Calculated properties

1. amorphous In-Ga-Zn-O (In:Ga:Zn = 5:1:6), Zn atom (bonded to 4 O; 3.80 Å from the defect) at interstitial H (charge -1; as H on metal; nearest metals Zn at 1.7 Å, Zn at 1.8 Å, In at 2.6 Å, In at 2.9 Å and Ga at 3.0 Å): HSE06 on r2SCAN geometries (remark: such values missed their lab check; a learned potential made the glass; usually not the lowest form at this charge) quadrupole coupling C_Q of ⁶⁷Zn 18.6 MHz
2. amorphous In-Ga-Zn oxide (In:Ga:Zn = 1:1:4), Zn atom (bonded to 4 O; 2.97 Å from the defect) at interstitial H (charge -1; as H on metal; nearest metals Zn at 1.6 Å, Zn at 1.8 Å, In at 2.9 Å, Zn at 3.0 Å and In at 3.3 Å): LAK on r2SCAN geometries (remark: such values missed their lab check; a learned potential made the glass; usually not the lowest form at this charge) quadrupole coupling C_Q of ⁶⁷Zn 24.3 MHz
3. amorphous InGaZnO4 with a low mass density of 5.24 g cm⁻³, Zn atom (bonded to 4 O; 3.88 Å from the defect) at interstitial H (charge -1; as H on metal; nearest metals Zn at 1.6 Å, Zn at 1.8 Å, Zn at 3.3 Å, Ga at 3.4 Å and Ga at 3.7 Å): DFT-r2SCAN (remark: such values missed their lab check; a learned potential made the glass; usually not the lowest form at this charge) quadrupole coupling C_Q of ⁶⁷Zn 35.2 MHz, field-gradient asymmetry η 0.16
4. amorphous In-Ga-Zn-O (In:Ga:Zn = 1:2:1), Zn atom (bonded to 4 O; 2.35 Å from the defect) at interstitial H (charge -1; as a hydroxyl; nearest metals Ga at 2.3 Å, Zn at 2.3 Å, In at 2.6 Å, Ga at 2.8 Å and Ga at 3.0 Å): HSE06 on r2SCAN geometries (remark: such values missed their lab check; a learned potential made the glass; it may ionize in a larger cell; metals trap two of the electrons, and in HSE06 such forms are almost never as stable as charge +1) quadrupole coupling C_Q of ⁶⁷Zn -19.2 MHz
5. amorphous In-Ga-Zn-O (In:Ga:Zn = 1:3:6), Zn atom (bonded to 4 O; 2.61 Å from the defect) at an O vacancy (charge +2; the missing O was bonded to 4 Zn; nearest metals Zn at 2.2 Å, Zn at 2.3 Å, Zn at 2.5 Å, Zn at 2.6 Å and Zn at 2.7 Å): HSE06 on r2SCAN geometries (remark: such values missed their lab check; a learned potential made the glass) quadrupole coupling C_Q of ⁶⁷Zn 38.8 MHz
6. amorphous In-Ga-Zn-O (In:Ga:Zn = 3:1:2), Zn atom (bonded to 4 O; 3.41 Å from the defect) at an O vacancy holding one H (charge +1; as H on metal; the missing O was bonded to 2 In and 2 Zn; nearest metals Zn at 1.9 Å, In at 2.1 Å, In at 2.9 Å, Zn at 3.1 Å and Ga at 3.1 Å): HSE06 on r2SCAN geometries (remark: such values missed their lab check; a learned potential made the glass) quadrupole coupling C_Q of ⁶⁷Zn 17.0 MHz
7. amorphous In-Ga-Zn oxide (In:Ga:Zn = 2:1:2), Zn atom (bonded to 5 O at 1.95 to 2.31 Å), defect-free, quenched sample 2: DFT-r2SCAN (remark: such values missed their lab check; a learned potential made the glass) quadrupole coupling C_Q of ⁶⁷Zn -19.9 MHz, field-gradient asymmetry η 0.34
8. amorphous In-Ga-Zn oxide (In:Ga:Zn = 1:3:2), Zn atom (bonded to 4 O; 3.17 Å from the defect) at an O vacancy holding one H (charge -1; as H on metal; the missing O was bonded to 2 In, 1 Ga and 1 Zn; nearest metals In at 2.0 Å, In at 2.2 Å, Ga at 2.2 Å, Zn at 2.3 Å and Ga at 3.5 Å): LAK on r2SCAN geometries (remark: such values missed their lab check; a learned potential made the glass; metals trap two of the electrons, and in HSE06 such forms are almost never as stable as charge +1) quadrupole coupling C_Q of ⁶⁷Zn 24.0 MHz
9. In-Zn-O in the amorphous phase (In:Zn at. ratio 1:3), Zn atom (bonded to 5 O; 3.75 Å from the defect) at an O vacancy (charge +2; the missing O was bonded to 3 In and 1 Zn; nearest metals Zn at 1.7 Å, In at 2.6 Å, In at 2.7 Å, In at 2.8 Å and Zn at 3.2 Å): DFT-r2SCAN (remark: such values missed their lab check; a learned potential made the glass; includes a lasting rearrangement of the glass) quadrupole coupling C_Q of ⁶⁷Zn 20.1 MHz, field-gradient asymmetry η 0.51
10. Ga-Zn-O in the amorphous phase (Ga:Zn at. ratio 1:5), Zn atom (bonded to 4 O; 3.75 Å from the defect) at an O vacancy (charge +2; the missing O was bonded to 4 Zn; nearest metals Zn at 2.4 Å, Zn at 2.5 Å, Zn at 2.5 Å, Zn at 2.7 Å and Zn at 3.6 Å): LAK on r2SCAN geometries (remark: such values missed their lab check; a learned potential made the glass) quadrupole coupling C_Q of ⁶⁷Zn 29.8 MHz
11. amorphous In-Ga-Zn-O (In:Ga:Zn = 2:1:3), Zn atom (bonded to 4 O; 3.50 Å from the defect) (the higher in coupling of 2 such) at interstitial H (charge -1; as H on metal; nearest metals In at 1.8 Å, In at 2.5 Å, In at 2.9 Å, In at 3.2 Å and Zn at 3.3 Å): LAK on r2SCAN geometries (remark: such values missed their lab check; a learned potential made the glass; usually not the lowest form at this charge) quadrupole coupling C_Q of ⁶⁷Zn 34.6 MHz
12. In-Zn-O in the amorphous phase (In:Zn at. ratio 1:2), Zn atom (bonded to 5 O; 2.98 Å from the defect) at interstitial H (charge +1; as a hydroxyl; nearest metals Zn at 2.5 Å, Zn at 2.6 Å, In at 2.6 Å, In at 2.6 Å and Zn at 2.8 Å): HSE06 on r2SCAN geometries (remark: such values missed their lab check; a learned potential made the glass) quadrupole coupling C_Q of ⁶⁷Zn -16.5 MHz
13. amorphous In-Ga-Zn oxide (In:Ga:Zn = 1:1:2), Zn atom (bonded to 5 O at 1.93 to 2.27 Å), defect-free, quenched sample 3: DFT-r2SCAN (remark: such values missed their lab check; a learned potential made the glass) quadrupole coupling C_Q of ⁶⁷Zn 14.8 MHz, field-gradient asymmetry η 0.56
14. amorphous In-Zn oxide (In:Zn = 1:5), Zn atom (bonded to 5 O; to 4 O without the defect; 2.73 Å from the defect) at interstitial H (charge +1; as a hydroxyl; nearest metals Zn at 2.4 Å, Zn at 2.5 Å, Zn at 2.6 Å, Zn at 2.6 Å and Zn at 2.7 Å): HSE06 on r2SCAN geometries (remark: such values missed their lab check; a learned potential made the glass; includes a lasting rearrangement of the glass) quadrupole coupling C_Q of ⁶⁷Zn 14.0 MHz
15. Ga-Zn-O in the amorphous phase (Ga:Zn at. ratio 1:1), Zn atom (bonded to 5 O at 1.99 to 2.27 Å), quenched sample no. 1, free of defects: DFT-r2SCAN (remark: such values missed their lab check; a learned potential made the glass) quadrupole coupling C_Q of ⁶⁷Zn 18.6 MHz, field-gradient asymmetry η 0.16